DFT results

- rhombohedral cesium dichlorobromide (space group R-3m): r2SCAN meta-GGA (remark: without LO-TO splitting) top optical phonon 270 cm⁻¹
- rhombohedral ordered Cd0.8Hg0.2Te (space group R3m): r2SCAN meta-GGA lattice constant a 4.642 Å, lattice constant c 56.77 Å, density 6.059 g/cm³, mean distance to the nearest neighbour 2.840 Å, shortest distance from Hg to its first shell of neighbours 2.844 Å, longest distance from Hg to its first shell of neighbours 2.846 Å
- orthorhombic NbMo5PtAg (space group Pmm2): DFT (PBEsol) elastic Debye temperature 334.8 K
- tetragonal LaPtGa3 (space group I4mm): PET-OMAD-S (machine-learned potential) lowest optical phonon at the zone centre (negative if imaginary) 60.15 cm⁻¹
- orthorhombic Hf2PbSiO8 (space group Cmm2): HSE06 hybrid DFT computed band gap 2.92 eV
- monoclinic ZnGePAs (space group Cc): HSEsol+SOC hole mass (harmonic mean over directions) 0.189 m_e, shear modulus (Hill average) 50.28 GPa, Young's modulus (Hill average) 125.1 GPa, highest zone-centre vibration of the computed cell 393.8 cm⁻¹, Poisson's ratio (Hill average) 0.244, longitudinal speed of sound in a polycrystal 5.525 km/s
- Hf2TiSe3Te3 (space group P3m1), at 0.5 GPa: N12-SX computed band gap 0.00 eV
- cubic Ti3TaC (space group Pm-3m): LDA+SOC lowest optical phonon at the zone centre (negative if imaginary) 164.2 cm⁻¹
- rhombohedral Sr5Al (space group R32), lattice parameters set to Sr5Mg values: DFT (PBEsol) (remark: doubtful: the average over energy may be far from the value at the Fermi level itself, and can even change the other way) density of states within about 0.2 eV of the Fermi level 1.292 states/eV per atom
- orthorhombic KLiCu2Br4 (space group I222): r2SCAN meta-GGA computed band gap 2.31 eV
- tetragonal iron diantimonide (space group I4/mcm): r2SCAN+rVV10 density of states within about 0.2 eV of the Fermi level 0.453 states/eV per atom, spin polarisation near the Fermi level -24.61 %, largest spin moment on one atom 2.816 μB
- orthorhombic Zr4PdZn (space group Cmmm): DFT (PBEsol) density of states within about 0.2 eV of the Fermi level 0.624 states/eV per atom, shear modulus (Hill average) 39.38 GPa, Young's modulus (Hill average) 106.5 GPa, Drude plasma energy (mean over directions) 3.223 eV, resistivity times mean free path, ρλ (mean over directions) 19.27 10⁻¹⁶ Ω m², Poisson's ratio (Hill average) 0.353
- trigonal Rb2SrO2 (space group P-3m1): PBEsol+D3 (remark: doubtful: it relaxed to a cell whose proportions differ from the given one's by over 8%) computed band gap 1.15 eV
- tetragonal YHfAu4 (space group P4/mmm): DFT (PBEsol) volume 19.0 Å³ per atom
- Sr3CaS3O (space group Amm2): HSE06 hybrid DFT (remark: doubtful: it includes the strain energy of another functional's geometry) energy of mixing from Sr3CaO4 and Sr3CaS4 in the Cmmm structure 115.4 meV/atom
- tetragonal ordered Sn0.5Ge0.5As (space group I-42d): MS1 computed band gap 0.00 eV
- monoclinic GaCl2Br (space group C2/m): DFT-LDA computed band gap 3.38 eV
- B4PAsSb2 (space group R3m): DFT (PBEsol) (remark: doubtful) static permittivity 11.1
- monoclinic ZrSn3S6Se2 (space group C2/m): rev-vdW-DF2 energy of formation -0.66 eV per atom
- TiGe3 (space group I4/mmm), on the lattice of TiGa3: rev-vdW-DF2 density of states within about 0.2 eV of the Fermi level 0.567 states/eV per atom, mean Fermi velocity 4.625 10⁵ m/s
- tetragonal VPd7 (space group I4/mmm), uniaxial strain ∥ [110]: -1%: r2SCAN+rVV10 density of states within about 0.2 eV of the Fermi level 0.925 states/eV per atom
- triclinic KAgCaSeS (space group P-1): r2SCAN meta-GGA hole mass (harmonic mean over directions) 2.085 m_e
- rhombohedral BaMgPd2 (space group R-3m): r2SCAN+rVV10+SOC volume 24.6 Å³ per atom
- orthorhombic silica (space group Pna2_1): DFT (PBEsol) shear modulus (Hill average) 31.26 GPa, Young's modulus (Hill average) 56.74 GPa, Poisson's ratio (Hill average) -0.092, longitudinal speed of sound in a polycrystal 5.135 km/s, transverse speed of sound in a polycrystal 3.781 km/s [observed: SiO2 (amorphous): Poisson's ratio 0.17, longitudinal speed of sound 5968 m/s (293 K, fused silica), transverse speed of sound 3.767 km/s (298 K, ultrasonic pulse); SiO2 (amorphous, fused quartz): Young's modulus 73.1 GPa; SiO2 (amorphous, glass): shear modulus 31 GPa]
- orthorhombic Al2InGaN4 (space group Amm2): DFT-LDA lowest optical phonon at the zone centre (negative if imaginary) 112.5 cm⁻¹
- tetragonal CrCu2Pd (space group P4/mmm): r2SCAN meta-GGA density of states within about 0.2 eV of the Fermi level 0.452 states/eV per atom, mean Fermi velocity 4.505 10⁵ m/s, spin polarisation near the Fermi level 62.24 %, largest spin moment on one atom 3.630 μB
- ZnIn4N4S (space group R3m), -2% biaxial strain in the (0001) plane: DFT (PBEsol) volume 15.7 Å³ per atom
- rhombohedral ordered K2S0.5Se0.5 (space group R-3m): DFT (PBEsol) shear modulus (Hill average) 9.35 GPa, Young's modulus (Hill average) 24.16 GPa, elastic constant C11 31.25 GPa, elastic constant C12 13.00 GPa, elastic constant C13 13.69 GPa
- Au2CrO2 (space group P-3m1), -1% biaxial strain in the (0001) plane: HSE06 hybrid DFT (remark: without LO-TO splitting) top optical phonon 609 cm⁻¹
- Cd2Sn2P3Sb (space group C2): mBJ hole mass (harmonic mean over directions) 0.175 m_e
- cubic PtAlSn (space group F-43m): r2SCAN meta-GGA bulk modulus 134 GPa
- chalcopyrite zinc silicon nitride: SCAN mean electron mass 0.33 electron masses